First-principles data

According to PET-OMAD-S (machine-learned potential), Ga₂TlAg₃Se₆ (I4̄) has a bulk modulus B of 54 GPa. At the PBEsol level, Mn₄SSe₂Te (Pmm2) (P = 2 GPa) shows a total magnetic moment per atom of 2.30 μ_B/atom. At the vdW-DF-cx level, Ca6SO2Cl6 (P-31m) shows a formation energy of -2.82 eV per atom. At the HSE06 level, Ni₂Pt₂Co₃Mn (P4̄m2) (P = 4 GPa) shows a DOS near EF (about ±0.2 eV) of 0.378 states/eV per atom, a spin polarization near the Fermi level of -38.76 % and a maximum local spin moment of 4.075 Bohr magnetons. According to HSE06, TbNaO₂ (R3̄m) has a maximum local spin moment of 5.880 Bohr magnetons. At the optB86b-vdW level, PbZnCu₂S₂Se₂ (Fmm2) (remark: doubtful: it includes the strain energy of another functional's geometry) shows a formation energy of -0.37 eV per atom. According to rev-vdW-DF2, ordered Cu₂Te₀.₅Se₂.₅ (I4/m) (remark: doubtful: it includes the strain energy of another functional's geometry) has a formation energy of 0.00 eV per atom. According to AM05, Pb₃Sn₂Si₃ (Amm2) (+1.5% equibiaxial strain in (001), other strain components zero) (remark: doubtful: the k-mesh, or the interpolation on it, may be too coarse) has a DOS near EF (about ±0.2 eV) of 0.146 states/eV per atom. According to SevenNet-0 (machine-learned potential), CuNbO3 (C2/m) (+3% uniaxial strain along [100]) has an E(ε) − E(0) of 2.052 meV/atom and a uniaxial stress (tension positive) of 1.509 GPa. According to HSE06+D3(BJ), C₁₂H₁₂F₄CuN₂ (P1̄) has a formation energy of -0.39 eV per atom. According to LDA, trirutile Ta₂NiO₆ (remark: doubtful: it includes the strain energy of another functional's geometry) has a formation energy of -2.76 eV per atom. At the HSE06 level, RuBaN₃ (Cmcm) (lattice parameters set to CaRuN₃ values) shows a DOS near EF (about ±0.2 eV) of 0.252 states/eV per atom. At the PBEsol level, Mg2Sc2Pd3Pt9 (Fmm2) shows a volume per atom of 15.2 Å³ per atom. At the PBEsol level, CdLaPSe (R3̄m) (remark: without LO-TO splitting) shows a maximum zone-center phonon frequency (no LO-TO splitting) of 247 cm-1. At the r2SCANh level, ordered Ta₀.₅Nb₀.₅N (Pc) shows a theoretical electronic band gap of 1.04 eV. According to r2SCAN, Ba2PbMoO6 (C2/m) (remark: doubtful) has a hole effective mass (harmonic mean over directions) of 0.389 m₀. According to r2SCAN, PbCs₂Cl₄ (C2/m) has a bulk modulus B of 18 GPa. At the PBEsol level, PbVO3 (P21/m) shows a Debye temperature from elastic wave velocities of 297.6 K. According to HSE06+BSE, Mg₂Cd₂Se₃Te (P3m1) has a median photon energy of the optical transitions of 4.717 eV. At the r2SCAN+D4 level, BSF (Amm2) shows a theoretical electronic band gap of 3.16 eV. At the r2SCAN level, C₄H₆N₆O₃ (C2/c) ((001)-plane biaxial strain: -1.2%) shows a theoretical electronic band gap of 2.34 eV. According to r2SCAN, Al₂Ag₂S₃Te (C2) (+0.8% [001] uniaxial strain) has a volume per atom of 23.3 Å³ per atom. According to MS-B86bl, PdSi2 (C2/m) (remark: doubtful: it includes the strain energy of another functional's geometry) has a formation energy of -0.17 eV per atom. According to r2SCAN+rVV10, MnCdGe (P4/nmm) (lattice parameters set to CdMnSi values) has a DOS near EF (about ±0.4 eV) of 0.507 states/eV per atom.